DFT results

Within rev-vdW-DF2, an ordered monolayer of the phosphonic acid C18H39O3P (R-PO(OH)2 → RPO3* + H2, R = octadecyl) on bare (110)-oriented tungsten surface (1-molecule cell, 3.54 molecules/nm²) (remark: this kind of calculation missed its lab check; such tilts were far too large) is found to have a tail-group tilt (from surface normal) of 52 deg.

Within rev-vdW-DF2, an ordered monolayer of the amine C8H19N (R-NH2 → RNH2*, R = octyl) on bare (110)-oriented molybdenum surface (1-molecule cell, 4.77 molecules/nm²) (remark: this kind of calculation missed its lab check; such tilts were far too large) is found to have a tail-group tilt (from surface normal) of 31 deg.

Within rev-vdW-DF2, an ordered monolayer of the alkyne C14H26 (R-C≡CH → RCC* + ½ H2, R = dodecyl) on bare (0001)-oriented cobalt surface (1-molecule cell, 3.81 molecules/nm²) (remark: this kind of calculation missed its lab check; such tilts were far too large) is found to have a tail-group tilt (from surface normal) of 49 deg.

Within rev-vdW-DF2, an ordered monolayer of the phosphonic acid C8H19O3P (R-PO(OH)2 → RPO3* + H2, R = octyl) on bare Cu(111) (4.55 molecules per nm², 1 per cell) (remark: this kind of calculation missed its lab check; such tilts were far too large) is found to have a tail-group tilt (from surface normal) of 38 deg.